First-principles data

[r2SCAN+rVV10] MnHfF6 in Fm-3m, cubic, neutral interstitial Hf, 32-atom supercell, elemental reference states: formation energy = 7.1 eV
[HSE06+D3(BJ)] AsSeS in P1, triclinic, neutral Se-site vacancy (site 2 of 2), 36-atom supercell, elemental reference states (remark: doubtful: it includes the strain energy of another functional's geometry): formation energy = 0.4 eV
[DFT-PBEsol] Rh3Ni3Cu2Al8 in P4/mmm, tetragonal, neutral Cu-on-Rh antisite (site 1 of 3), 32-atom supercell, elemental reference states: formation energy = 1.4 eV
[SevenNet-l3i5 (machine-learned potential)] TaVMn in Imma, orthorhombic, neutral Mn-site vacancy, 36-atom supercell, elemental reference states: formation energy = 2.3 eV
[DFT-r2SCAN] InGa4Al2As7 in R3m, rhombohedral, neutral Al-on-As antisite (site 1 of 7), 42-atom supercell, elemental reference states (remark: doubtful): formation energy = 2.6 eV
[DFT-HSE06] TiMo6CrN8 in P-1, triclinic, neutral Mo-site vacancy (site 1 of 3), 32-atom supercell, elemental reference states (remark: doubtful: it includes the strain energy of another functional's geometry): formation energy = 0.2 eV
[DFT-r2SCAN] Ga4PAsSb2 in R3m, rhombohedral, neutral As-on-Ga antisite (next to 3 P and 1 Sb), 32-atom supercell, elemental reference states: formation energy = 1.9 eV
[DFT-HSE06] Cs4HBr3 in Cmmm, orthorhombic, neutral interstitial H, 32-atom supercell, elemental reference states: formation energy = 0.7 eV